First-principles data

Formula & Space group & System & Functional & Remark & Formation energy [eV atom⁻¹] \\
\hline
La$_2$NiPtCu$_4$ & Pm & superlattice with 1/1 periodicity & OFR2 & doubtful: it includes the strain energy of another functional's geometry & -0.36 \\
MnCoRu$_4$Sb$_2$ & P4/mmm & superlattice with 2/2 periodicity & r²SCAN & not the ground state; doubtful: it includes the strain energy of another functional's geometry & 0.02 \\